Calculated properties

- Mg_3 on clean NiAl(110), minimum-energy surface-parallel geometry: r²SCAN+rVV10 closest Mg···Mg contact within the cluster 3.05 Å, d_min to surface Ni 2.52 Å, qB(cluster) 2.86 e, Hirshfeld-partitioned net spin moment on the supported cluster 0.0 μ_B, cluster adhesion energy referenced to the unrelaxed gas-phase cluster in its supported shape (positive means bound) 5.49 eV
- 3-atom Mg cluster on Si(100)-(2×1):H with one H on each dimer atom, energetically best mounded or standing shape: r²SCAN+rVV10 closest Mg···Mg contact within the cluster 3.10 Å, d_min to surface H 2.83 Å, qB(cluster) 1.19 e, Hirshfeld-partitioned net spin moment on the supported cluster 0.0 μ_B, cluster adhesion energy referenced to the unrelaxed gas-phase cluster in its supported shape (positive means bound) 1.00 eV
- Mg cluster with 4 atoms on Cu(100), minimum-energy surface-parallel geometry: r²SCAN+rVV10 closest Mg···Mg contact within the cluster 3.37 Å, d_min to surface Cu 2.58 Å, qB(cluster) 4.18 e, Hirshfeld-partitioned net spin moment on the supported cluster 0.0 μ_B, cluster adhesion energy referenced to the unrelaxed gas-phase cluster in its supported shape (positive means bound) 7.95 eV